Calculated properties

Calculations on an α-In₂Se₃-type Ga₂Se₃ monolayer (in a form that is polar, but stacked as AbBaC, on the polar form's lattice) with r2SCAN+rVV10 (remark: not checked against measurements) yield an energy measured from that of the polar configuration of 8.36 meV per 5-atom cell.